Calculated properties

[PBEsol] Al6CoSr in P4/mmm, tetragonal (remark: without LO-TO splitting): highest zone-center phonon = 399 cm-1
[r²SCAN+D3(BJ)] BiGaO6S in P312, trigonal (remark: without LO-TO splitting): highest zone-center phonon = 761 cm-1
[r2SCAN] GaAl5PAs5 in P3m1, +2.4% biaxial strain in the (0001) plane (remark: without LO-TO splitting): highest zone-center phonon = 435 cm-1
[r2SCAN] CaCs2I6Sr in Fm-3m, cubic (remark: without LO-TO splitting): highest zone-center phonon = 182 cm-1
[r2SCAN] Co2FeSi in Fm-3m, cubic, (001)-plane biaxial strain: +0.75% (remark: without LO-TO splitting): highest zone-center phonon = 328 cm-1
[r2SCAN] As2Ga5P2Sb in I-4m2, tetragonal (remark: without LO-TO splitting): highest zone-center phonon = 354 cm-1
[HSE06] CdPb6STe6 in R3m, rhombohedral, (0001)-plane biaxial strain: +0.75% (remark: without LO-TO splitting): highest zone-center phonon = 188 cm-1
[PBEsol] Ba2O4V in I4/mmm, tetragonal (remark: without LO-TO splitting): highest zone-center phonon = 494 cm-1
[PBEsol] AgAuMg6 in I4/mmm, tetragonal (remark: without LO-TO splitting): highest zone-center phonon = 257 cm-1
[PBEsol] C2GeSn3 in Imm2, orthorhombic (remark: without LO-TO splitting): highest zone-center phonon = 562 cm-1
[HSE06] IrZr5 in Cmmm, orthorhombic, lattice parameters set to Nb5Ir values (remark: without LO-TO splitting): highest zone-center phonon = 244 cm-1
[PBEsol] MoP2 in Cmc21, -0.5% uniaxial strain along [100] (remark: without LO-TO splitting): highest zone-center phonon = 530 cm-1
[HSE06] Ba3OS2 in P-3m1, +1.6% uniaxial strain along [1-100] (remark: without LO-TO splitting): highest zone-center phonon = 302 cm-1
[HSE06] AlGa2InP4 in P3m1, trigonal, lattice parameters set to InGa2AlAs4 values (remark: without LO-TO splitting): highest zone-center phonon = 397 cm-1
[Stillinger-Weber (force field)] Cd4S2Se3Zn in R3m, rhombohedral (remark: without LO-TO splitting): highest zone-center phonon = 407 cm-1
[PET-OMAD-S (machine-learned potential)] Hf2N6NbTi3 in P-6m2, hexagonal (remark: without LO-TO splitting): highest zone-center phonon = 693 cm-1
[r2SCAN] Ca2HfP3SbZr in Pm, monoclinic, at 2 GPa (remark: without LO-TO splitting): highest zone-center phonon = 325 cm-1
[PBEsol] CsLaSTe in R3m, rhombohedral (remark: without LO-TO splitting): highest zone-center phonon = 198 cm-1
[HSE06] IrTa in I41/amd, tetragonal (remark: without LO-TO splitting): highest zone-center phonon = 220 cm-1
[r2SCAN] CsH4KRb2 in P4/mmm, tetragonal, (001)-plane biaxial strain: -1.5% (remark: without LO-TO splitting): highest zone-center phonon = 680 cm-1
[r2SCAN] AgCuInTe4Tl in I-4, tetragonal (remark: without LO-TO splitting): highest zone-center phonon = 172 cm-1
[r2SCAN] Al4GaP5 in I-4, tetragonal, (001)-plane biaxial strain: +1.6% (remark: without LO-TO splitting): highest zone-center phonon = 434 cm-1
[PBEsol] As2BaCu4 in Cmmm, orthorhombic (remark: without LO-TO splitting): highest zone-center phonon = 254 cm-1
[PBEsol] Ag3HgTi4 in I4/mmm, tetragonal (remark: without LO-TO splitting): highest zone-center phonon = 258 cm-1